First-principles data

With r2SCAN, we obtain for an isolated Yb solute atom in zirconium aluminum carbide Zr4AlC3 in P63/mmc a heat of solution of Yb of 0.32 eV, a heat of solution of Yb at saturation of 0.67 eV and a change of volume by one atom of Yb of 4.6 Å³. With HSE06 with spin-orbit coupling, we obtain for chalcopyrite copper indium telluride a theoretical band gap of 0.73 eV. In the lab, it shows a band gap of 0.96 eV. With r²SCAN+rVV10, we obtain for Ca2GdO3 in Immm a volume of 13.8 Å³/atom. Calculations on BaMg8Hg16Cd7S32 in I-42m with HSEsol yield a theoretical band gap of 1.68 eV. Calculations on Tl8TeS7O24F8 in Cm with HSE06 yield a volume of 17.9 Å³/atom. Calculations on the (001) surface of cesium erbium silver telluride CsEr2Ag3Te5 in Cmcm with r²SCAN+rVV10 yield a surface energy of 0.44 J/m2. With r2SCAN, we obtain for CuGa2Te4 in I-42m a formation energy of -0.30 eV/atom. With r²SCAN+rVV10, we obtain for Tl2HgSiSe4 in I-42m a bulk modulus of 33 GPa. With r2SCAN, we obtain for the barium niobium vanadium oxide BaNb2V2O11 in R-3m a density of 3.96 g/cm³, an energy above competing phases of -15 meV/atom and a cohesive energy of 6.35 eV/atom. With r²SCAN+rVV10, we obtain for the (011) surface of Th5As4Se in Immm a surface energy of 1.29 J/m2. With r2SCAN, we obtain for NaCaBi2 intermetallic in P4/mmm a bulk modulus of 38 GPa. With r²SCAN+U+rVV10, we obtain for the bismuth nickel oxide Bi2NiO6 in P42/mnm a formation energy of -1.06 eV/atom. Calculations on the platinum selenide PtSe in P42/mmc with r²SCANh yield a theoretical least direct gap of 1.09 eV, a density of 10.58 g/cm³ and an energy above competing phases of -25 meV/atom. With r2SCAN, we obtain for a nitrogen interstitial in lanthanum zinc silicide La6ZnSi2 in Immm a binding energy of one added N atom of 3.17 eV, a volume that one added N atom takes up of 2.3 Å³ and a change of the cell's net moment with one N atom added of 0.14 μB. With HSE06, we obtain for Ba2La4CuPtO10 in Cmmm a formation energy of -2.73 eV/atom. Calculations on rhombohedral neodymium aluminate with the study of doping limits (r²SCAN, against HSE06's band edges) yield a n-type doping limit below the conduction-band bottom of 0.45 eV and a p-type doping limit above the valence-band top of 0.89 eV. Calculations on the (100) surface of C15 Laves phase BaPt2 with r2SCAN yield a surface energy of 0.94 J/m2. Calculations on Hf6Nb30C36O in P-4m2 (nonmagnetic calculation) with r2SCAN yield a volume of 11.4 Å³/atom. Calculations on the (110) surface of niobium aluminum carbide Nb3Al3C in Fd-3m with r2SCAN yield a surface energy of 2.22 J/m2. Calculations on pyrite-type ZnSe2 in Pa-3 with DD-RSH-CAM with spin-orbit coupling yield a theoretical excess of the least direct gap over the band gap by DD-RSH-CAM of 0.27 eV. Calculations on Ca8Mn8GeSi7O32 in Cm with HSE06 yield a theoretical band gap of 4.06 eV. Calculations on the samarium magnesium sulfide Sm2MgS4 in Fd-3m with r2SCAN (remark: 4f moments left out) yield a net magnetic moment of 0.00 μB/atom. Calculations on 1T-titanium diselenide with r²SCAN+rVV10 yield an exfoliation energy of 21.8 meV/Å² and an exfoliation energy without the dispersion term of 5.33 meV/Å². With r2SCAN, we obtain for the cesium scandium telluride CsSc3Te4 in P-3m1 a shear modulus of 23 GPa and a Young's modulus of 59 GPa.